* monoclinic HfZrPtS6 in Cm, No. 8: DFT (r2SCAN) electron band mass 1.31 m_e